Calculated properties

At the PET-OMat-S (machine-learned potential) level, Pb2SnSTe2 in P-3m1 shows a ΔHf of -0.4 eV atom⁻¹.
At the r2SCAN+SOC level, Ca2AuCu in P4/mmm shows a ΔHf of -0.4 eV atom⁻¹.
According to RPA@r2SCAN, ZrV5O3 in P31m has a ΔHf of -1.4 eV atom⁻¹.
At the AM05 level, Cr2Pt in Fd-3m shows a ΔHf of -0.1 eV atom⁻¹.